Bi2Br5Cl, ultrathin sheet
functional: PET-OMAD-S (machine-learned potential)
remark: doubtful: the cell and its end members may not have kept one structure
energy of mixing from BiBr3 and BiCl3 as such sheets: 0.409 meV/atom